At the r²SCAN level, PdSi4P4 (P1) (at 300 K) shows an intragrain lattice thermal conductivity along a for a grain size of 100 nm of 4.8 W m-1 K-1, a κL along b in a single 100 nm grain of 5.1 W m-1 K-1 and a lattice thermal conductivity κL of an individual 100 nm crystallite along the c axis of 5.8 W m-1 K-1.
At the r²SCAN+U level, BiFe2InO6 (R3) (at 300 K) shows an intragrain lattice thermal conductivity along a for a grain size of 100 nm of 2.9 W m-1 K-1, a κL along b in a single 100 nm grain of 2.9 W m-1 K-1 and a lattice thermal conductivity κL of an individual 100 nm crystallite along the c axis of 2.4 W m-1 K-1.